compound & symmetry & functional & remark & enthalpy of formation [eV per atom] \\
\hline
TaNb$_2$CN$_2$ & #38 & RPA@r2SCAN & - & -0.94 \\
Sc$_3$Ir$_2$Ni & #65 & DFT-HSE06 & doubtful: it includes the strain energy of another functional's geometry & -0.99 \\